Simulation summary

According to DFT (PBE), ordered Hf0.75Zr0.25O2 (space group P-42m) has a volume of 11 Å³/atom.
At the PET-OMat-S (machine-learned potential) level, NiPd (space group C2/m) shows a volume of 13 Å³/atom.
At the PET-OMat-S (machine-learned potential) level, Ag3In (space group P-3m1) (-1.2% biaxial strain in the (0001) plane) (remark: without LO-TO splitting) shows a highest zone-center phonon of 158 cm-1.
At the DFT (PBEsol) level, ordered Hf0.5Zr0.5O2 (space group Cmmm) (remark: doubtful: it includes the strain energy of another functional's geometry) shows a formation energy of -3.5 eV/atom.
According to DFT (PBE), Rh2NiCu (space group Cm) (-0.75% uniaxial strain along [100]) has a density of states within about 0.2 eV of the Fermi level of 1.438 states/eV per atom and a mean Fermi velocity of 2.041 10⁵ m/s.
At the DFT (PBE) level, CaLiMg2 (space group P4/mmm) (+3.6% biaxial strain in the (001) plane, other dimensions held) (remark: without LO-TO splitting) shows a highest zone-center phonon of 270 cm-1.
According to DFT (PBEsol), EuSiN2 (space group P3m1) has a mean Fermi velocity of 1.395 10⁵ m/s and a largest spin moment on one atom of 6.521 μB.
According to DFT (r2SCAN), Cu3Ni3Si2 (space group Pmm2) has a density of 8.001 g/cm³, a mean distance to the nearest neighbour of 2.454 Å, a lattice constant a of 4.019 Å, a lattice constant b of 5.040 Å, a lattice constant c of 4.333 Å and a mean distance from the Si site to its 12 nearest neighbours of 2.490 Å.